Computed values

crystal	space group	system	functional	remark	result
spinel Ni2GeO4	-	+2% (001) biaxial strain	PET-OMat-S (machine-learned potential)	-	average volume per atom 10 Å3/atom
SbO2At	Cmcm	-1% biaxial strain in the (001) plane	r2SCAN+D3(BJ)	-	cell parameter a 3.789 Å; b lattice parameter 20.91 Å; unit cell dimension c 4.012 Å; volumetric mass density 7.600 g/cm3; mean nearest-neighbor separation 2.281 Å; minimum first-shell coordination distance d_min of Sb 1.929 Å
AgCuAl2O4	P-6m2	-3.6% biaxial strain in the (0001) plane, other dimensions held	r2SCAN+rVV10	-	calculated direct band gap 2.420 eV
YCuSnSeS2	Cc	-	SevenNet-l3i5 (machine-learned potential)	-	E_form -1.0 eV/atom
Ga2S3	R-3c	-	PET-OMAD-S (machine-learned potential)	-	orientation-averaged phonon thermal conductivity at room temperature 2.850 W/mK; lattice thermal conductivity perpendicular to the c axis at room temperature 2.324 W/mK; phonon thermal conductivity along the c-axis at room temperature 3.902 W/mK; average lattice thermal conductivity of the isotopically pure crystal at room temperature 2.861 W/mK
MgYAgAu	I4/mmm	-	DFT (PBEsol)	-	DOS near EF (about ±0.4 eV) 0.563 states/eV per atom; largest normal-mode wavenumber at the simulation cell's Brillouin-zone center 228.8 cm⁻¹; mixing energy relative to MgYAu2 and MgYAg2 in the P4/mmm structure -9.740 meV/atom
Sn2Cd4SeTe5	P3m1	-	DFT (r2SCAN)	-	C44 25.63 GPa; VRH Poisson's ratio 0.305; polycrystalline longitudinal sound velocity 3.493 km/s; transverse elastic wave velocity in the polycrystal 1.850 km/s; elastic-constant Debye temperature TD 201.5 K
LaCuSi	P63/mmc	-4.5% uniaxial strain parallel to [11-20]	DFT (r2SCAN)	-	lowest Γ-point phonon frequency excluding acoustic modes (imaginary reported as negative) 75.94 cm⁻¹
Ga2NP	R3m	-	DFT (LDA)	-	average volume per atom 15 Å3/atom
MgLa2SiO6	R-3	-	DFT (r2SCAN)	-	lowest Γ-point phonon frequency excluding acoustic modes (imaginary reported as negative) 45.12 cm⁻¹
marcasite-type RuN2	-	-	DFT (PBEsol)	-	DOS near EF (about ±0.4 eV) 0.481 states/eV per atom
Nb2Mo2SSe7	P3m1	-	r2SCAN+rVV10	-	DOS near EF (about ±0.4 eV) 0.381 states/eV per atom
ZrNbAlC	P63mc	-	DFT (PBEsol)	-	E_form -0.7 eV/atom
AlB2N2P	I-4m2	-	PET-OMAD-S (machine-learned potential)	-	VRH shear modulus G 161.8 GPa; Young's modulus (Voigt–Reuss–Hill average) 384.5 GPa; C11 433.4 GPa; C12 37.64 GPa; C13 129.3 GPa; C33 393.6 GPa
Ba2RuZnO6	Fm-3m	uniaxial [111] strain of +2%, laterally clamped	PBEsol+SOC	not the ground state	DOS near EF (about ±0.2 eV) 0.524 states/eV per atom; max. atomic spin moment ms 1.189 μB; largest single-atom μ_orb (magnitude) 0.062 μB
spinel ZnGa2O4	-	-0.5% uniaxial strain parallel to [111]	PET-OMat-S (machine-learned potential)	-	average volume per atom 11 Å3/atom